Calculated properties

Compound  Symmetry  System  Theory  Remark  Result
Cu3Au-type Pt₃Sn  -  -  SCAN  -  electronic density of states near the Fermi level (within about 0.2 eV) 0.289 states/eV per atom; ⟨vF⟩ 3.386 10⁵ m/s
AlB2-type HfB₂  -  -  GGA-PBEsol  -  electronic density of states near the Fermi level (within about 0.2 eV) 0.099 states/eV per atom; direction-averaged Drude plasma frequency 4.666 eV; bare in-plane plasma frequency ωp,ab 4.748 eV; c-axis unscreened plasma energy 4.498 eV; orientationally averaged ρλ figure of merit 22.14 10⁻¹⁶ Ω m²; ab-plane ρ × λ 21.32 10⁻¹⁶ Ω m²
MoTaC2  P-3m1  -  PBE+SOC  -  electronic density of states near the Fermi level (within about 0.2 eV) 0.581 states/eV per atom; ⟨vF⟩ 3.811 10⁵ m/s
NaAlSi  P4/nmm  -  GGA-PBEsol  -  electronic density of states near the Fermi level (within about 0.2 eV) 0.140 states/eV per atom; direction-averaged Drude plasma frequency 1.981 eV; bare in-plane plasma frequency ωp,ab 2.410 eV; c-axis unscreened plasma energy 0.398 eV; orientationally averaged ρλ figure of merit 59.00 10⁻¹⁶ Ω m²; ab-plane ρ × λ 40.71 10⁻¹⁶ Ω m²
L12 ZnPt₃  -  -  DFT-LDA  doubtful  electronic density of states near the Fermi level (within about 0.2 eV) 0.883 states/eV per atom; ⟨vF⟩ 4.126 10⁵ m/s
CoAgAl₂  Fm3̄m  -  GGA-PBEsol  -  electronic density of states near the Fermi level (within about 0.2 eV) 0.559 states/eV per atom; ⟨vF⟩ 5.363 10⁵ m/s; shear modulus (VRH average) 46.48 GPa; isotropic Young's modulus in the Voigt–Reuss–Hill (VRH) scheme 126.2 GPa; c11 174.8 GPa; c12 135.0 GPa
AlB2-type ScB₂  -  (101̄0) plane strained biaxially by -1.6%  GGA-PBEsol  -  electronic density of states near the Fermi level (within about 0.2 eV) 0.298 states/eV per atom; ⟨vF⟩ 6.139 10⁵ m/s; direction-averaged Drude plasma frequency 5.741 eV; orientationally averaged ρλ figure of merit 9.560 10⁻¹⁶ Ω m²; elastic strain energy 8.272 meV/atom; mean biaxial stress (tension positive) -8.728 GPa
Hf₂MoTiN₄  I4/mmm  -  r2SCAN+SOC  -  electronic density of states near the Fermi level (within about 0.2 eV) 0.563 states/eV per atom
Mo₂CGe  P6₃/mmc  lattice parameters set to Ti₂CGe values  AM05  -  electronic density of states near the Fermi level (within about 0.2 eV) 0.561 states/eV per atom
TaNb₂N₃  P6̄2m  lattice parameters set to TaW₂N₃ values  r²SCAN  -  electronic density of states near the Fermi level (within about 0.2 eV) 0.051 states/eV per atom
Cd₃SnSe₄  P4/mmm  -  PBE+SOC  -  electronic density of states near the Fermi level (within about 0.2 eV) 0.157 states/eV per atom
TiMoN  P3m1  lattice parameters set to TiMoC values  r²SCAN  -  electronic density of states near the Fermi level (within about 0.2 eV) 0.452 states/eV per atom; ⟨vF⟩ 4.817 10⁵ m/s; direction-averaged Drude plasma frequency 5.026 eV; bare in-plane plasma frequency ωp,ab 4.905 eV; c-axis unscreened plasma energy 5.260 eV; orientationally averaged ρλ figure of merit 10.43 10⁻¹⁶ Ω m²
LuH2  Fm-3m  on the lattice of LaH2  GGA-PBEsol  -  electronic density of states near the Fermi level (within about 0.2 eV) 0.252 states/eV per atom; ⟨vF⟩ 6.169 10⁵ m/s; shear modulus (VRH average) 27.19 GPa; isotropic Young's modulus in the Voigt–Reuss–Hill (VRH) scheme 50.35 GPa; c11 54.32 GPa; c12 -5.23 GPa
AuCuAl  F4̄3m  -  DFT-LDA  -  electronic density of states near the Fermi level (within about 0.2 eV) 0.353 states/eV per atom; ⟨vF⟩ 11.76 10⁵ m/s; shear modulus (VRH average) 3.80 GPa; isotropic Young's modulus in the Voigt–Reuss–Hill (VRH) scheme 11.30 GPa; c11 142.3 GPa; c12 125.7 GPa
CaZn₂Sb₂  P3̄m1  (0001) plane strained biaxially by +1%  r2SCAN+SOC  doubtful  electronic density of states near the Fermi level (within about 0.2 eV) 0.025 states/eV per atom
Cu3Au-type Pt₃In  -  -  PW91  -  electronic density of states near the Fermi level (within about 0.2 eV) 0.749 states/eV per atom; ⟨vF⟩ 3.971 10⁵ m/s
rock-salt ZrN  Fm-3m  -  revPBE  -  electronic density of states near the Fermi level (within about 0.2 eV) 0.328 states/eV per atom; ⟨vF⟩ 10.31 10⁵ m/s
TiRh₂In  Fm3̄m  -  rev-vdW-DF2  -  electronic density of states near the Fermi level (within about 0.2 eV) 0.916 states/eV per atom; ⟨vF⟩ 2.488 10⁵ m/s
bct Sn  I4/mmm  -  WC  -  electronic density of states near the Fermi level (within about 0.2 eV) 0.518 states/eV per atom; ⟨vF⟩ 15.50 10⁵ m/s; direction-averaged Drude plasma frequency 11.31 eV; bare in-plane plasma frequency ωp,ab 11.42 eV; c-axis unscreened plasma energy 11.07 eV; orientationally averaged ρλ figure of merit 6.144 10⁻¹⁶ Ω m²
TaWVRu  F-43m  -  GGA-PBEsol  -  electronic density of states near the Fermi level (within about 0.2 eV) 0.613 states/eV per atom; ⟨vF⟩ 3.037 10⁵ m/s; shear modulus (VRH average) 109.3 GPa; isotropic Young's modulus in the Voigt–Reuss–Hill (VRH) scheme 289.3 GPa; c11 472.3 GPa; c12 173.6 GPa
RhO₂  P4₂/mnm  -4.5% biaxial strain in (110), no Poisson relaxation  r²SCAN  -  electronic density of states near the Fermi level (within about 0.2 eV) 0.519 states/eV per atom; direction-averaged Drude plasma frequency 3.873 eV; orientationally averaged ρλ figure of merit 11.02 10⁻¹⁶ Ω m²; elastic strain energy 108.1 meV/atom; mean biaxial stress (tension positive) -41.97 GPa
HfTaC  P3m1  lattice parameters set to HfMoC values  GGA-PBE  -  electronic density of states near the Fermi level (within about 0.2 eV) 0.831 states/eV per atom; ⟨vF⟩ 3.328 10⁵ m/s
Pt2Si  I4/mmm  +1.5% biaxial strain in the (001) plane  r²SCAN  -  electronic density of states near the Fermi level (within about 0.2 eV) 0.316 states/eV per atom; ⟨vF⟩ 8.541 10⁵ m/s; direction-averaged Drude plasma frequency 7.034 eV; bare in-plane plasma frequency ωp,ab 6.090 eV; c-axis unscreened plasma energy 8.616 eV; orientationally averaged ρλ figure of merit 10.99 10⁻¹⁶ Ω m²
Lu  P6₃/mmc  uniaxial [0001] strain of -1%  WC  -  electronic density of states near the Fermi level (within about 0.2 eV) 1.539 states/eV per atom; ⟨vF⟩ 3.460 10⁵ m/s